First-principles data

Calculations on ClF<sub>6</sub>K<sub>2</sub> [C2/m, #12] with r2SCAN meta-GGA yield an average volume per atom of 15 Å³ per atom.
With r2SCAN meta-GGA, we obtain for FeMn<sub>2</sub>Ni [P4mm, #99] a largest magnetic moment from the spin density integrated over an atomic sphere of 3.70 μ_B.
With r2SCAN meta-GGA, we obtain for AgAl<sub>2</sub>Ga<sub>2</sub> [R-3m, #166] an average volume per atom of 17 Å³ per atom.
Calculations on AgO<sub>6</sub>SbSr<sub>2</sub> [P2<sub>1</sub>/c, #14] with r2SCAN meta-GGA yield an electron effective mass along b of 1.1 m_e and an effective electron mass at 8° to the a* axis of 17 m_e.
With r2SCAN meta-GGA, we obtain for CSTi<sub>2</sub> MAX phase an EFG tensor eigenvalue V<sub>zz</sub> for Ti of 0.56 ×10²¹ V/m², a Ti-site field-gradient asymmetry parameter of 0.00, a magnitude of C<sub>Q</sub>(Ti) of 3.35 MHz, a maximum titanium nuclear quadrupole resonance (NQR) frequency of 0.718 MHz, an EFG tensor eigenvalue V<sub>zz</sub> for C of 0.38 ×10²¹ V/m² and a C-site field-gradient asymmetry parameter of 0.00.
Calculations on Ba<sub>2</sub>O<sub>6</sub>PuRb<sub>3</sub> [C2/m, #12] with r2SCAN+U yield an electron occupation of the 4p subshell per rubidium atom of 5.9, a band center ε_4p − E<sub>VBM</sub> of occupied Rb states of -10.85 eV, an electron occupation of the 5p subshell per barium atom of 5.9, a band center ε_5p − E<sub>VBM</sub> of occupied Ba states of -11.31 eV, an electron occupation of the 6d subshell per plutonium atom of 1.7 and a band center ε_6d − E<sub>VBM</sub> of occupied Pu states of -2.56 eV.
With r2SCAN+U, we obtain for Cd<sub>2</sub>MnO<sub>6</sub>Sb [C2/m, #12] an average volume per atom of 12 Å³ per atom.
With r2SCAN meta-GGA, we obtain for Cu2HoSi2 [I4/mmm] a d<sub>NN</sub>(Si–Si) of 2.33 Å, a distance between the nearest copper and silicon atoms of 2.37 Å and a distance between the nearest holmium and silicon atoms of 3.02 Å.
With r2SCAN+rVV10, we obtain for BaLi<sub>2</sub>SnTe<sub>4</sub> [I-42m, #121] a density of states effective mass for electrons of 0.33 m_e, an effective DOS N<sub>c</sub> (T = 300 K) of 4.7e+18 per cm³, an energy separation to the next conduction band of 2.24 eV, an effective mass of a hole (m*<sub>h</sub>) of 0.57 m_e, a density of states effective mass of holes of 0.61 m_e and a hole effective density of states (Nv) at room temperature of 1.2e+19 per cm³.
With r2SCAN+U+rVV10, we obtain for Br<sub>8</sub>CsNaV<sub>2</sub> [R-3, #148] a formation energy from the elements of -1.3 eV/atom.
With r2SCAN+rVV10, we obtain for Se<sub>3</sub>SiSn [P2<sub>1</sub>/c, #14] an average electron effective mass of 0.83 m_e.
Calculations on Cl<sub>5</sub>H<sub>3</sub>IrK<sub>2</sub>N [Pnma, #62] with r2SCAN meta-GGA yield a cohesive energy E<sub>c</sub> including the spin-orbit interaction of 3.39 eV/atom.
Calculations on BaIn2P2 [P63/mmc] with r2SCAN+rVV10 yield a theoretical E<sub>gap</sub> of 0.6 eV.
With r2SCAN meta-GGA, we obtain for the 121Sb Mössbauer spectrum of Ni<sub>5</sub>Sb<sub>3</sub>Y [Cmcm, #63] an average Mössbauer isomer shift (IS) referenced to InSb of 1.90 mm/s.
With r2SCAN meta-GGA, we obtain for Zr6C5 [C2/m] a Fermi-level DOS projected onto Zr 4d orbitals (per eV per Zr atom) of 0.33 and a Fermi-level DOS projected onto C 2p orbitals (per eV per C atom) of 0.090.
With r2SCAN meta-GGA, we obtain for Pd<sub>8</sub>Sb<sub>2</sub>Zn [Immm, #71] an absorption cross section per unit volume of a small sphere in water from 400 to 700 nm of 20 μm²/μm³ and an absorption cross section per unit volume of a small sphere in water from 700 to 1350 nm of 4.4 μm²/μm³.
Calculations on Dy<sub>6</sub>FeTe<sub>2</sub> [P-62m, #189] with r2SCAN+rVV10 yield an elastic shear modulus of 35.9 GPa, a tensile modulus of 90.3 GPa, a negative ratio of transverse to axial strain of 0.26, a ρ<sub>calc</sub> of 9.06 g/cm3, a bulk modulus of 61.3 GPa and a universal anisotropic index of 0.46.
Calculations on AuPtV<sub>6</sub> [Pm-3, #200] with r2SCAN meta-GGA yield an unscreened free-carrier plasma energy ħω_p of 2.53 eV, an energy of the lowest plasmon mode of 14.22 eV, a plasmonic FOM (−Re ε/Im ε) at 633 nm of 0.17, a percentage of solar radiation absorbed by an opaque slab of 35 %, a daylight transmission at 10 nm thickness of 13 % and a mean imaginary part of the interband dielectric function from 800 to 2500 nm of 56.
With r2SCAN meta-GGA, we obtain for Mg2Al [Cmcm] a real dielectric function ε<sub>1</sub>(633 nm) of -34 and an imaginary part of the dielectric function at 633 nm of 17.
With r2SCAN+rVV10, we obtain for S<sub>5</sub>Sb<sub>2</sub>Sr<sub>2</sub> [P2<sub>1</sub>/c, #14] a Bader volume averaged over Sr sites of 18.9 Å^3, a Bader volume averaged over Sb sites of 26.6 Å^3 and a Bader volume averaged over S sites of 31.8 Å^3.
With r2SCAN meta-GGA, we obtain for K2CrHf2S6 [C2/m] a Bader volume averaged over K sites of 21.4 Å^3, a Bader volume averaged over Cr sites of 11.5 Å^3, a Bader volume averaged over Hf sites of 12.2 Å^3 and a Bader volume averaged over S sites of 29.9 Å^3.
With r2SCAN meta-GGA, we obtain for CrAu3 [P63/mmc] an unsigned on-site spin magnetic moment (Cr, w/ SOC) of 3.84 μ_B.
Calculations on C<sub>32</sub>H<sub>28</sub>N<sub>2</sub>O<sub>6</sub>S<sub>2</sub> [P-1, #2] with r2SCAN+rVV10 yield an electron occupation of the 2p subshell per nitrogen atom of 3.1, a band center ε_2p − E<sub>VBM</sub> of occupied N states of -5.92 eV, an electron occupation of the 3p subshell per sulfur atom of 3.7 and a band center ε_3p − E<sub>VBM</sub> of occupied S states of -4.08 eV.
Calculations on RuSb<sub>2</sub>Ti<sub>6</sub> [P-62m, #189] with r2SCAN meta-GGA yield an average QTAIM charge of Ti of 1.05 e, an average QTAIM charge of Ru of -2.66 e and an average QTAIM charge of Sb of -1.83 e.